First-principles data

Crystal & Symmetry & Method & dip position in the reflection spectrum [nm] & Reflectance at the dip [%] \\
\hline
PtGaO4 & I41md & r²SCAN & 620 & 12 \\